r²SCAN gives MgSnO3 (Pm-3m) a density of 5.03 g/cm³, an energy above competing phases of 670 meV/atom and a cohesive energy of 4.32 eV/atom.
r2SCAN+U predicts that monoclinic Ti2VO4 (C2/c, No. 15) has a density of 4.44 g/cm³ and an energy above competing phases of 54 meV/atom.